Simulation summary

Formula & Symmetry & Case & Method & Strain perpendicular to the (110) plane [%] \\
\hline
Ga2AsBi & P-4m2 & -1.5% biaxial strain in the (110) plane & PBE & 1.340 \\